diamond-cubic Ge [Fd3̄m, No. 227], Te_Ge, 1E20 defects/cc, defect charge +2, free-carrier scattering off; HSE06 (partly with r2SCAN force constants) + T-matrix and Boltzmann transport (remark: the same calculation in r2SCAN missed its lab check on dopants that give free carriers; from a small supercell, whose images affect the defect strongly); average phonon-defect relaxation rate 1/τ at 0.5 THz, mass mismatch only 0.0062 ns⁻¹; average phonon-defect relaxation rate 1/τ at 1 THz, mass mismatch only 0.12 ns⁻¹; average phonon-defect relaxation rate 1/τ at 1.5 THz, mass mismatch only 1.1 ns⁻¹; average phonon-defect relaxation rate 1/τ at 2 THz, mass mismatch only 12 ns⁻¹; average phonon-defect relaxation rate 1/τ at 3 THz, mass mismatch only 10 ns⁻¹; average phonon-defect relaxation rate 1/τ at 4 THz, mass mismatch only 4.2 ns⁻¹
amorphous InGaZnO₄ with a low mass density of 5.53 g cm⁻³, O atom (bonded to 1 In, 2 Ga and 1 Zn at 1.87 to 2.40 Å), pristine, quenched model 8; r2SCAN (remark: such values missed their lab check; a learned potential made the glass); electric quadrupole coupling constant C_Q of the O-17 nucleus 3.44 MHz; quadrupolar asymmetry 0.57
Ge(GeH₃)₂(SiH₃)-H + HO₂⁻ reaction (Ge-H oxidation in water, cluster model of SiGe), one-step oxidation, [etchant] = 1 M, 3 extra explicit H2O; ωB97M-V/C-PCM//B3LYP-D4 (remark: this method missed its lab check); Gibbs free energy of the reactant complex relative to the separated reactants at 25 °C 27.5 kJ mol⁻¹; Gibbs free energy of the product complex relative to the separated reactants at 25 °C -325.2 kJ mol⁻¹
wurtzite Al0.75Sc0.25N with O on 6.25% of the anion sites and compensating vacancies on 2.08% of the cation sites, (0001) film at +2% biaxial strain, one quasi-random Al35Sc12N45O3 cell, single domain; r2SCAN (remark: the same calculation in r2SCAN+rVV10 missed its lab check); clamped-film piezoelectric coefficient d33,f along the film normal 12.06 pm/V
4H-SiC [P63mc], O on C's site next to a vacancy of C, in its lowest form at each charge; r2SCAN (remark: not checked against measurements); lowest principal elastic dipole moment at charge 0 (positive sign: defect expands the lattice) -24.8 eV; intermediate eigenvalue of the elastic dipole tensor in charge state 0 (positive for lattice expansion) 3.7 eV; maximum eigenvalue of the elastic dipole tensor P_ij for q = 0 (positive = expansive) 15.2 eV
amorphous TiO2 with 4.1 OH per nm², reaction O-H* + Ru(tmm)(CO)3 → O-Ru(CO)3(tmm·H)* (Ru(tmm)(CO)3 = tricarbonyl(trimethylenemethane)ruthenium) at a full inhibitor layer of trimethoxy(propyl)silane (bound by Si(nPr)(OMe)3 + H* → SiC5H13O2* + CH4O; 2.0 per nm²), 1.46 nm² cell, gas at 10 Pa; transition-state theory on HSE06-D3(BJ)//r2SCAN+rVV10 (remark: not checked against measurements; one patch of a glass that a learned potential made; the product can fall back, so it assumes a further step that takes 1 s; with estimated vibrations); lg(r_net / s⁻¹) per site, competing pathways excluded, T = 150 °C -19.3; lg(r_net / s⁻¹) per site, competing pathways excluded, T = 250 °C -15.8; lg(r_net / s⁻¹) per site, competing pathways excluded, T = 350 °C -14.9
wurtzite AlN with Sc on 41.7% of the cation sites, stress-free, one quasi-random Al28Sc20N48 cell, single domain; r2SCAN; elastic modulus C11 297 GPa; elastic modulus C12 148 GPa; elastic modulus C13 136 GPa; elastic modulus C33 176 GPa; elastic modulus C44 101 GPa
antipolar o-Hf₀.₅Zr₀.₅O₂ (Pbca), in-plane cell vectors of the polar phase's (001) plane scaled by 0% biaxial strain, own orientation of lowest energy, one special quasi-random Hf₁₆Zr₁₆O₆₄ cell; LDA (remark: not checked against measurements); shortest pseudocubic lattice parameter 4.973 angstrom; intermediate pseudocubic lattice parameter 4.997 angstrom; longest pseudocubic lattice constant 5.198 angstrom
one N atom replacing one O atom in amorphous In-Ga-Zn oxide (In:Ga:Zn atomic ratio 1:4:1), at an O site with original bond lengths of 1.81 and 1.87 Å (Ga–O) and 1.94 Å (Zn–O); HSE06 (relaxed in HSE06) (remark: a learned potential made the glass; not checked against measurements, and a related check on crystals missed; one site in one model); donor ionization energy (+/0) 1.23 eV; trap depth E_c − E_t (0/-) 1.10 eV; trap level E_t − E_v (+/-) 1.90 eV; trap level E_t − E_v (+/0) 1.84 eV; acceptor ionization energy (0/-) 1.97 eV
the gas-phase reaction PH2(SiH3) → PH + SiH4; PBE0-D3(BJ) (remark: not checked against measurements); heat of reaction at 298 K (ΔH, negative if exothermic) 242.7 kJ mol⁻¹; ΔrS(298 K, 1 bar) 121 J/(mol K)
amorphous InGaZnO_x (In/Ga/Zn molar ratio 4/1/1), O atom (bonded to 2 In and 1 Ga; to 2 In, 1 Ga and 1 Zn without the defect; 2.67 Å from the defect) at an O vacancy holding two H (charge 0; as two H on metals; the missing O was bonded to 2 In, 1 Ga and 1 Zn; nearest metals Ga at 2.0 Å, In at 2.4 Å, Zn at 2.4 Å, In at 2.5 Å and In at 3.2 Å); r2SCAN (remark: such values missed their lab check; a learned potential made the glass); electric quadrupole coupling constant C_Q of the O-17 nucleus 5.62 MHz; quadrupolar asymmetry 0.46
interstitial H near the interface of Al2O3 on As-terminated In0.5Ga0.5As(001), 0.3 Å into the amorphous Al2O3 from interface 2, the lower As-terminated (001) face of In0.5Ga0.5As against Al2O3, bonded to 1 O at charge +1, bonded to 2 Al at charge -1, Fermi level at the VBM of In0.5Ga0.5As, against H2 molecules; r2SCAN (remark: one site in one model; includes a wider rearrangement of the stack; the H stays a proton, with its electrons on the stack's own atoms; not checked against measurements); defect formation energy in charge state 0 0.92 eV
amorphous In2O3, O atom (bonded to 3 In at 2.08 to 2.10 Å), defect-free, quenched sample 4; HSE06 on r2SCAN geometries (remark: such values missed their lab check; a learned potential made the glass); electric quadrupole coupling constant C_Q of the O-17 nucleus 4.64 MHz
CH₂OH(a) → CHOH(a) + H(a) on the Ir(211) facet; r2SCAN+rVV10//rev-vdW-DF2 (remark: the same calculation in rev-vdW-DF2 missed its lab check; no saddle, as the path falls straight to the products); energy barrier of the proposed pathway from the adsorbed reactant 0.17 eV
Sn_S in free-standing puckered monolayer SnS; HSE06 (remark: the same atoms are lower as another defect; an unsure charge correction; such values missed their lab check); trap level E_t − E_v (2+/+) 0.64 eV; trap depth E_c − E_t (2+/+) 1.60 eV; vacuum-aligned ε(+2/+1) -4.57 eV
amorphous InGaZnO_x (In/Ga/Zn molar ratio 2/1/1), In atom (bonded to 6 O; 2.87 Å from the defect) at interstitial H (charge +1; as a hydroxyl; nearest metals In at 2.6 Å, Ga at 2.6 Å, In at 2.7 Å, Ga at 2.8 Å and In at 2.8 Å); r2SCAN (remark: such values missed their lab check, which had only other elements; a learned potential made the glass); ¹¹⁵In quadrupolar coupling constant C_Q -365 MHz; quadrupolar asymmetry 0.21
the gas-phase ion-pair formation e⁻ + Te(SiMe3)Cl → TeCl⁻ + SiMe3⁺ + e⁻; ωB97M-V//ωB97X-D3(BJ) (remark: not checked against measurements); thermochemical reaction threshold ΔE(0 K) 6.65 eV
the gas-phase reaction Mg(NMe2)2 → Mg(NMe2) + NMe2; a collision-limit estimate on PBE0-D3(BJ) (remark: not checked against measurements); upper-limit estimate of log10(k_∞ / s⁻¹) at T = 200 °C -8.9; upper-limit estimate of log10(k_∞ / s⁻¹) at T = 300 °C -4.0; upper-limit estimate of log10(k_∞ / s⁻¹) at T = 400 °C -0.5
reaction Ru(Cp)* + O* → Ru* + cyclo[CH(O)CHCHCHCH]* on Ru(10-15); r2SCAN+rVV10//rev-vdW-DF2 (remark: the same calculation in rev-vdW-DF2 missed its lab check; the saddle is only one stage's, and another may be higher; the barrier may be far too high, as the path may not begin at the reactant's lowest pose; DFT didn't follow the whole path); activation energy relative to the separately adsorbed reactants 2.53 eV
amorphous Ga₂O₃, O atom (bonded to 4 Ga; to 3 Ga without the defect; 2.76 Å from the defect) at an O vacancy (charge +2; the missing O was bonded to 3 Ga; nearest metals Ga at 1.7 Å, Ga at 2.0 Å, Ga at 2.0 Å, Ga at 3.0 Å and Ga at 3.5 Å); HSE06 on r2SCAN geometries (remark: such values missed their lab check; a learned potential made the glass; includes a lasting rearrangement of the glass); electric quadrupole coupling constant C_Q of the O-17 nucleus -3.65 MHz
CH2OH adsorbed on Si-terminated Mo5Si3(110); rev-vdW-DF2; net QTAIM charge on the adsorbate -0.39 e; change in work function due to adsorption of one adsorbate per 1.01 nm² -0.45 eV; wavenumber of the stiffest harmonic adsorbate mode 3568 1/cm
bare Rh(111), Mo atom (in Cl4Mo; bonded to 4 Cl, and to 3 Rh of the surface) of the adsorbed product of the step MoCl5 → MoCl4* + Cl*, coverage 1.01 per nm²; r2SCAN ΔSCF on r2SCAN+rVV10 geometries (remark: not checked against measurements; the product may have lower forms; about the mean of a spin-split line; less sure for a transition metal in a compound); initial-state part of the Mo 3d5/2 shift (relative to Mo bonded to 6 C in gaseous hexacarbonylmolybdenum, after adding the adsorbate-free surface's work function) 1.85 eV
gas-phase reaction GeCl₄ + N₂H₄ → GeCl₃NHNH₂ + HCl; ωB97X-D3(BJ); activation entropy ΔS‡ at 298 K and 1 bar for the singlet pathway from isolated reactants -153.5 J/(mol K); zero-point energy correction to the activation enthalpy from separated reactants (singlet pathway) -0.9 kJ mol⁻¹
regular hafnium-oxygen bond near the interface of amorphous HfO₂ on amorphous In₂O₃, 1.5 Å into the amorphous HfO2 from interface 2, total charge 0, reaction: among the atoms of Hf-O + H2, a step that breaks In-O, In-O, In-O, In-O, In-O, O-Hf and H-H and forms In-O, In-O, In-O, In-O, In-O, In-O, In-O, O-H and O-H; RPBE (remark: one path at one site in one model; a more direct path may be much lower; an end point may not be fully relaxed; may include a change elsewhere in the stack; more than one step, with one saddle converged; not checked against measurements); E_TS − E_IS 0.76 eV
gas-phase dissociation TeCl(OMe)⁻ → TeCl + OCH3⁻; ωB97M-V//ωB97X-D3(BJ) (remark: not checked against measurements); dissociation energy at 0 K 2.63 eV
a-Ta₂O₅ (4.7 OH/nm²), band of the Ta-O stretch of OH bonded to Ta (the higher in wavenumber of 2 such; 3 modes per cell), lateral cell size 1.3 nm²; PBEsol (remark: not checked against measurements; one small patch, and a learned potential made the glass); IR intensity per cell with the field normal to the surface 150 km/mol
CH₃CH₂CH* → CH₃CH₂C* + H* on the N-terminated ε-TaN(101̄1) surface; rev-vdW-DF2; length of the breaking C-H bond in the transition state 1.60 angstrom; absolute value of the transition-state imaginary frequency, frozen slab 777 1/cm; Q_ads^TS (Bader, net) -1.13 e; E_ZPE(TS) − E_ZPE(IS) -0.11 eV
clean W(110), H2O adsorbed on a full inhibitor layer of (dimethylamino)trimethylsilane (bound by SiMe3(NMe2) → SiC5H14N* + ½ H2; 2.0 per nm²), supercell area 1.48 nm², p_gas = 10 Pa; transition-state theory on r2SCAN+rVV10 (remark: this method missed its lab check on layers' densities and losses); common logarithm of the fraction of sites occupied by the intact molecule at equilibrium at 250 °C, disregarding reactions -8.4
Zr-site Hf in free-standing 1T-ZrSe₂ single layer; rev-vdW-DF2 (remark: not checked against measurements); formation energy when neutral (from hcp Hf and hcp Zr) 0.07 eV
Zr5Sn4 [P63/mcm], r2SCAN structure; LAK + Boltzmann transport with a constant relaxation time (remark: the same calculation in r2SCAN missed its lab check on Hall coefficients for a constant mean free path; so anisotropic that a polycrystal's value can lie far from the mean); weak-field ordinary Hall coefficient at 295 K with the magnetic field along the a axis 1.07 ×10⁻¹⁰ m³/C; low-field ordinary Hall coefficient R_H at 295 K for B ∥ c 6.59 ×10⁻¹⁰ m³/C; low-field ordinary Hall constant at 295 K, averaged over field directions (positive if hole-like) 2.91 ×10⁻¹⁰ m³/C
amorphous In-Ga-Zn oxide (In:Ga:Zn = 1:3:2), Ga atom (neighbours O at 1.82, 1.87 and 1.90 Å; H at 1.73 Å; nearest metal Ga at 2.59 Å; 1.63 Å from the defect) at an O vacancy holding one H (charge 0; as H on metal; the missing O was bonded to 2 Ga and 1 Zn; nearest metals Ga at 1.6 Å, Ga at 1.9 Å, Zn at 2.2 Å, Ga at 3.2 Å and Ga at 3.3 Å); HSE06 on r2SCAN geometries (remark: not checked against measurements; a learned potential made the glass; this method's Ga and In couplings were 30 to 70% too small in two measured radicals; the isotropic part lacks core polarization; this form is never the stable one in HSE06); Fermi contact term of the ⁶⁹Ga nucleus 174 MHz; principal value of A(⁶⁹Ga) with the smallest magnitude 142 MHz; gallium-69 principal hyperfine parameter A of intermediate magnitude 145 MHz; principal ⁶⁹Ga hyperfine coupling constant of largest magnitude 234 MHz
gaseous PdS, name: palladium monosulfide; ωB97M-V without VV10//ωB97X-D3(BJ) (remark: not checked against measurements); orientationally averaged static electronic polarizability 8.30 Å^3